- CuZn2GaTe4 (space group I-42m), wavelength: 450, thickness: 1000, diameter: 30, bias: 2, gap: HSE06, bands: semilocal: HSE06, with r2SCAN's spin-orbit correction theoretical band gap energy Eg of the photodiode material 1.50 eV